Computed values

GGA-PBEsol gives P migration in bulk fcc Cu (remark: the same calculation in r2SCAN missed its lab check) a migration energy of the substitutional phosphorus–copper vacancy complex of 0.63 eV and a migration barrier of the P interstitial or interstitialcy of 0.64 eV.